Simulation summary

When the gas-phase protolysis Hf(CH3O)4 + CH3SH → Hf(CH3O)3(CH3S) + CH3OH is calculated with ωB97M-V//ωB97X-D3(BJ) (remark: this method missed its lab check on activation energies; the saddle lies below the separated products), the Δ‡H at 298 K (singlet PES, referenced to separated reactants) is 16.0 kJ/mol.